Calculated properties

compound, space group, method, remark, result
CsNaTlBi, "R3m, no. 160", DFT-HSE06, -, calculated band gap 0.87 eV
TiNb2PtCu6, P4mm, AM05, -, calculated band gap 0.00 eV
Nb2Re2Se5Te3, "P3m1, no. 156", rev-vdW-DF2, -, formation energy -0.35 eV/atom
KSbTe2, "R3m, no. 160", RPA@r²SCAN, doubtful: it includes the strain energy of another functional's geometry, formation energy -0.56 eV/atom